Simulation summary

With r2SCAN, we obtain for BiBaLi2P (I4mm) a density of 5.323 g/cm3, an average nearest-neighbor distance ⟨d_NN⟩ of 2.838 Å, a unit-cell parameter a of 4.665 Å, a c of 11.22 Å and a ⟨d_NN⟩ (Bi site, 5-fold coordination) of 2.809 Å.
Calculations on PtHfSi (P-62m) with r2SCAN yield a density of 13.85 g/cm3, an average nearest-neighbor distance ⟨d_NN⟩ of 2.556 Å, a unit-cell parameter a of 6.549 Å, a c of 3.890 Å and a shortest Pt–X distance (X any atom) of 2.456 Å.
Calculations on potassium tetrafluorogallate (KGaF4) (P4/mmm) with HSE06 yield a density of 3.327 g/cm3 and a ⟨d_NN⟩ (K site, 8-fold coordination) of 3.004 Å.
With r2SCAN, we obtain for Mg4Pt2SnGe (P-6m2) a density of 7.565 g/cm3, an average nearest-neighbor distance ⟨d_NN⟩ of 2.695 Å, a unit-cell parameter a of 4.509 Å, a c of 8.460 Å and a mean first-shell distance at the Pt site of 2.781 Å.
Calculations on GaAu2Sc (Fm-3m) with r2SCAN yield a density of 11.93 g/cm3, an average nearest-neighbor distance ⟨d_NN⟩ of 2.843 Å, a unit-cell parameter a of 6.566 Å and a ⟨d_NN⟩ (Au site, 8-fold coordination) of 2.843 Å.
With r2SCAN, we obtain for Os2LaB2 (Fddd) a density of 11.68 g/cm3, an average nearest-neighbor distance ⟨d_NN⟩ of 2.272 Å, a unit-cell parameter a of 6.579 Å, a lattice parameter b of 9.182 Å, a c of 10.19 Å and a ⟨d_NN⟩ (Os site, 4-fold coordination) of 2.137 Å.
With r2SCAN, we obtain for Ga2AsBi (I-42d) a density of 6.514 g/cm3, an average nearest-neighbor distance ⟨d_NN⟩ of 2.542 Å, a unit-cell parameter a of 6.016 Å, a c of 11.93 Å and a ⟨d_NN⟩ (Ga site, 4-fold coordination) of 2.603 Å.
With r2SCAN+D3(BJ), we obtain for PbSnS4 (P3m1) (1/1 superlattice) a density of 5.303 g/cm3, an average nearest-neighbor distance ⟨d_NN⟩ of 2.624 Å, a unit-cell parameter a of 3.731 Å, a c of 11.80 Å, an average distance from Sn to its 6 nearest neighbors of 2.590 Å and an average distance from Pb to its 6 nearest neighbors of 2.658 Å.
With r2SCAN, we obtain for Pd2NiO4 (Cmmm) a density of 6.871 g/cm3, an average nearest-neighbor distance ⟨d_NN⟩ of 1.948 Å, a unit-cell parameter a of 6.760 Å, a lattice parameter b of 8.202 Å, a c of 2.925 Å and an average distance from Ni to its 6 nearest neighbors of 1.900 Å.
With r2SCAN, we obtain for CrPb2 (I4/mmm) (remark: not the ground state) a density of 9.793 g/cm3, an average nearest-neighbor distance ⟨d_NN⟩ of 3.042 Å, a unit-cell parameter a of 3.402 Å, a c of 13.66 Å and a ⟨d_NN⟩ (Pb site, 10-fold coordination) of 3.343 Å.
Calculations on Sr2SbI (R-3m) with r2SCAN yield a density of 4.363 g/cm3, an average nearest-neighbor distance ⟨d_NN⟩ of 3.350 Å, a unit-cell parameter a of 4.862 Å, a c of 23.64 Å and a ⟨d_NN⟩ (Sr site, 6-fold coordination) of 3.439 Å.
With r2SCAN, we obtain for Lu2BiSbO6 (R3) a density of 7.719 g/cm3, an average nearest-neighbor distance ⟨d_NN⟩ of 2.074 Å, a unit-cell parameter a of 6.096 Å and an average distance from Bi to its 6 nearest neighbors of 2.627 Å.
With PBEsol, we obtain for NaHTe (C2) a density of 2.747 g/cm3, an average nearest-neighbor distance ⟨d_NN⟩ of 2.170 Å, a unit-cell parameter a of 6.682 Å, a lattice parameter b of 6.737 Å, a c of 8.146 Å and an interaxial angle β in the conventional cell of 91.34 deg.
Calculations on Ga3InAsP3 (R3m) with r2SCAN yield a density of 4.595 g/cm3, an average nearest-neighbor distance ⟨d_NN⟩ of 2.397 Å, a unit-cell parameter a of 3.971 Å, a c of 39.04 Å and a ⟨d_NN⟩ (P site, 4-fold coordination) of 2.433 Å.
With r2SCAN, we obtain for SrBaSi (Pnma) a density of 3.873 g/cm3, an average nearest-neighbor distance ⟨d_NN⟩ of 3.284 Å, a unit-cell parameter a of 8.596 Å, a lattice parameter b of 5.251 Å, a c of 9.612 Å and a ⟨d_NN⟩ (Sr site, 4-fold coordination) of 3.244 Å.
Calculations on VSnAsO6 (P312) with r2SCAN (remark: not the ground state) yield a density of 6.042 g/cm3, an average nearest-neighbor distance ⟨d_NN⟩ of 1.889 Å, a unit-cell parameter a of 4.955 Å, a c of 4.402 Å and a ⟨d_NN⟩ (Sn site, 6-fold coordination) of 2.097 Å.